{"compound": "wurtzite aluminum nitride", "system": "Sc–Li defect pair (Sc_Al–Li_Al), charge 0, spin 1, about Cs symmetry, nucleus: Al with 4 N at 1.87 to 1.88 Å, 1.88 Å from the atom with the most spin, mean of 2 alike", "method": "PBEsol on HSE06 geometries", "remark": "the isotropic part lacks core polarization", "isotropic ²⁷Al hyperfine coupling a [MHz]": -10.6, "axial ²⁷Al hyperfine coupling b (A∥ = a + 2b) [MHz]": 0.33}
{"compound": "α-Al2O3", "space_group": "R-3c", "system": "Tc on Al's site, charge +2, spin 1, about C1 symmetry, nucleus: Al with 6 O at 1.79 to 2.12 Å, 2.88 Å from the atom with the most spin", "method": "r2SCAN on HSE06 geometries", "remark": "the isotropic part lacks core polarization", "isotropic ²⁷Al hyperfine coupling a [MHz]": 7.46, "axial ²⁷Al hyperfine coupling b (A∥ = a + 2b) [MHz]": 1.00}
{"compound": "m-zirconium dioxide", "system": "Ga–Al defect pair (Ga_Zr–Al_Zr), charge -1, spin 1/2, about C1 symmetry, nucleus: Al with 6 O at 1.88 to 2.04 Å, part of the defect, 1.94 Å from the atom with the most spin", "method": "HSE06", "remark": "this charge is never the stable one; the isotropic part lacks core polarization", "isotropic ²⁷Al hyperfine coupling a [MHz]": -23.6, "axial ²⁷Al hyperfine coupling b (A∥ = a + 2b) [MHz]": 1.08}
{"compound": "ferroelectric orthorhombic hafnia", "system": "H–Al defect pair (H_i–Al_Hf), charge +1, spin 1/2, about C1 symmetry, nucleus: Al with 5 O at 1.85 to 1.97 Å and 1 H at 2.12 Å, part of the defect, 2.47 Å from the atom with the most spin", "method": "HSE06", "remark": "a lower, rearranged state exists; the electron may be partly the host's own; the isotropic part lacks core polarization", "isotropic ²⁷Al hyperfine coupling a [MHz]": -8.37, "axial ²⁷Al hyperfine coupling b (A∥ = a + 2b) [MHz]": 0.80}
{"compound": "cubic diamond (carbon)", "system": "Mg–Al defect pair (Mg_C–Al_C), charge +1, spin 1, about C3v symmetry, nucleus: Al with 9 C at 1.78 to 2.11 Å and 1 Mg at 2.12 Å, part of the defect, 3.63 Å from the atom with the most spin", "method": "PBEsol on HSE06 geometries", "remark": "the isotropic part lacks core polarization", "isotropic ²⁷Al hyperfine coupling a [MHz]": -3.49, "axial ²⁷Al hyperfine coupling b (A∥ = a + 2b) [MHz]": -0.17}